1. polar orthorhombic HfO₂ (space group 29) with cation-site Lu at 12.5% and compensating O vacancies on 3.12% of the O sublattice, stress-free, single Hf₂₈Lu₄O₆₂ special quasirandom structure, lowest-barrier path found without constraints for polarization reversal in 32 formula units: r2SCAN meta-GGA (remark: not checked against measurements) switching barrier E_b 34.5 meV per formula unit
2. gas-phase ion-pair formation e⁻ + Ir(EtCp)(CO)2 → Ir(EtCp)(CO)⁻ + CO⁺ + e⁻: ωB97M-V//ωB97X-D3(BJ) (remark: not checked against measurements) thermochemical threshold at 0 K 15.50 eV
3. corundum-type Ga₂O₃, interstitial boron, dopant-favourable growth limit, μ_B − μ_B(elemental) = -1.53 eV: r2SCAN with HSE06 band edges + a hydrogenic model with r2SCAN's band mass (remark: a lower state may be missing; not checked against measurements) defect formation energy ΔH_D,q (q = 0, E_F = E_V) 5.67 eV
4. gas-phase reaction WCl5 + HOSiH2OSiH2OH → W(OSiH2OSiH2OH)Cl4 + HCl, second reactant: a molecular model of a pair of neighbouring silanols; surface modeled: silica: transition-state theory with Eckart tunneling on r2SCAN-D4//ωB97X-D3(BJ) (remark: not checked against measurements; a proton relay through the neighboring OH wasn't searched, and can be far lower; overstated, as the saddle lies below the reactants; strong spin-orbit coupling is left out) log10 of the high-pressure-limit rate constant (cm³ molecule⁻¹ s⁻¹) at 100 °C -13.1, log10 of the high-pressure-limit rate constant (cm³ molecule⁻¹ s⁻¹) at 200 °C -13.7, log10 of the high-pressure-limit rate constant (cm³ molecule⁻¹ s⁻¹) at 300 °C -14.1, log10 of the high-pressure-limit rate constant (cm³ molecule⁻¹ s⁻¹) at 400 °C -14.3